{"formula": "Ba6Te2S3Se", "sg": "C2", "xc": "r²SCAN", "⟨d⟩ from the Ba site to its 6 NNs [angstrom]": 3.344}
{"formula": "Ba2Sb2O7", "sg": "C2/m, #12", "xc": "PBEsol", "⟨d⟩ from the Ba site to its 6 NNs [angstrom]": 2.629}
{"formula": "In2BaCl2Br2", "sg": "C2/m, #12", "xc": "rVV10", "⟨d⟩ from the Ba site to its 6 NNs [angstrom]": 3.109}
{"formula": "CsRbThBaS4", "sg": "P2/m, #10", "xc": "HSE06", "⟨d⟩ from the Ba site to its 6 NNs [angstrom]": 3.138}
{"formula": "NaAuBaSe2", "sg": "P2/c, #13", "xc": "r²SCAN", "⟨d⟩ from the Ba site to its 6 NNs [angstrom]": 3.305}